Computed values

an N vacancy near the interface of Si3N4 on the polar faces of GaN, 1.8 Å into the amorphous Si3N4 from interface 2, the N face, (000-1), of GaN against Si3N4, at a site bonded to 3 Si
functional: hybrid DFT (HSE06)
remark: one site in one model; this method missed its lab check; includes rebonding
vertical trap level above E_V of GaN, charge state +2 → +1: 3.17 eV
E(q = +1, geometry of q = +2) − E(q = +1, relaxed geometry): 1.55 eV
vertical trap level above E_V of GaN, charge state +1 → +2: 0.35 eV
E(q = +2, geometry of q = +1) − E(q = +2, relaxed geometry): 1.27 eV
total mass-weighted displacement, +2/+1: 11.8 amu^½ Å

Ga vacancy near the interface of a HfO2 layer on a GaN(0001) substrate, 1.6 Å into the GaN from interface 2, the N face, (000-1), of GaN against HfO2, at a site bonded to 4 N
functional: hybrid DFT (HSE06)
remark: one site in one model; a metastable level; the defect moves or rebonds away from this site; includes a wider rearrangement of the stack; not converged with the cell's size; this method missed its lab check; includes rebonding
vertical trap level above E_V of GaN, charge state +4 → +3: 2.31 eV
E(q = +3, geometry of q = +4) − E(q = +3, relaxed geometry): 1.04 eV
vertical trap level above E_V of GaN, charge state +3 → +4: -0.15 eV
E(q = +4, geometry of q = +3) − E(q = +4, relaxed geometry): 1.42 eV
total mass-weighted displacement, +4/+3: 14.5 amu^½ Å

a Ga vacancy near the interface of SiO2 on the polar faces of GaN, 1.2 Å into the GaN from interface 2, the N face, (000-1), of GaN against SiO2, at a site bonded to 4 N
functional: hybrid DFT (HSE06)
remark: one site in one model; a metastable level; the defect moves or rebonds away from this site; includes a wider rearrangement of the stack; not converged with the cell's size; this method missed its lab check; includes rebonding
vertical trap level above E_V of GaN, charge state 0 → -1: 3.75 eV
E(q = -1, geometry of q = 0) − E(q = -1, relaxed geometry): 1.10 eV
vertical trap level above E_V of GaN, charge state -1 → 0: 0.55 eV
E(q = 0, geometry of q = -1) − E(q = 0, relaxed geometry): 2.10 eV
total mass-weighted displacement, 0/-1: 22.8 amu^½ Å

an Al vacancy near the interface of pseudomorphic Al0.25Ga0.75N on GaN(0001), 4.2 Å into the Al0.25Ga0.75N from interface 1, the Ga face, (0001), of GaN against Al0.25Ga0.75N, at a site bonded to 4 N
functional: hybrid DFT (HSE06)
remark: one site in one model; this method missed its lab check
vertical trap level above E_V of GaN, charge state -1 → -2: 2.41 eV
E(q = -2, geometry of q = -1) − E(q = -2, relaxed geometry): 0.59 eV
vertical trap level above E_V of GaN, charge state -2 → -1: 1.30 eV
E(q = -1, geometry of q = -2) − E(q = -1, relaxed geometry): 0.51 eV
total mass-weighted displacement, -1/-2: 1.5 amu^½ Å